First-principles data

| compound | space group | case | functional | remark | result | observed |
|---|---|---|---|---|---|---|
| Ge2Te2S | Cmc21 | - | BEEF-vdW | doubtful: it includes the strain energy of another functional's geometry | formation energy from the elements -0.05 eV per atom | - |
| BeN2OSr3 | P4/mmm | neutral missing beryllium atom, 28 atoms per supercell | PBEsol+SOC | doubtful: the moment doesn't fit the electron count, so bands are partly filled on this k-mesh | total magnetic moment per cell 1.556 μ_B; highest spin moment of any atom 0.457 μ_B; magnitude of the largest atomic orbital magnetic moment 0.002 μ_B | - |
| zinc telluride (ZnTe) | P6422 | (11-20) surface plane, 11.4 Å thick film | DFT (r2SCAN) | - | VBM depth below vacuum 5.03 eV | ZnTe (F-43m): ionisation energy 5.79 eV |
| In3Sn | P4/mmm | neutral missing tin atom, 32-atom simulation cell, In-rich chemical potentials | hybrid DFT (HSE06) | doubtful: it includes the strain energy of another functional's geometry | formation energy 0.32 eV | - |